Calculations on a P atom occupying an O lattice site (next to 1 Mg and 3 Mo) in majindeite (Mo$_3$Mg$_2$O$_8$) (1 out of 16) with r2SCAN (remark: doubtful: the cell's symmetry or starting geometry may have kept it from a lower structure) yield a DOS within ~0.4 eV of E$_F$ of 0.227 states/eV per atom. With LDA, we obtain for MoHf$_2$SiC$_4$ (#156) a DOS within ~0.4 eV of E$_F$ of 0.526 states/eV per atom. With optB88-vdW, we obtain for a sheet of Nb3MoO8 (remark: doubtful) a DOS within ~0.4 eV of E$_F$ of 0.464 states/eV per atom. Calculations on a S atom occupying a C lattice site in Si$_3$C (#166) (1 out of 8) with LDA yield a DOS within ~0.4 eV of E$_F$ of 0.121 states/eV per atom. With r²SCAN+D3(BJ), we obtain for a neutral missing Se atom (next to 3 Ge) in ordered Sn$_{0.5}$Ge$_{0.5}$Se$_2$ (#164) (cell size N$_{atoms}$ = 24) a DOS within ~0.4 eV of E$_F$ of 0.215 states/eV per atom. With vdW-DF-cx, we obtain for neutral N at an interstitial site in ordered Hf$_{0.5}$Ti$_{0.5}$MoSi$_2$ (#6) (cell size N$_{atoms}$ = 32) a DOS within ~0.4 eV of E$_F$ of 0.549 states/eV per atom. With rev-vdW-DF2, we obtain for NbSiC$_2$ (#156) a DOS within ~0.4 eV of E$_F$ of 0.359 states/eV per atom. Calculations on RhCu5Al6 (Pmmm) with PBE yield a DOS within ~0.4 eV of E$_F$ of 0.226 states/eV per atom.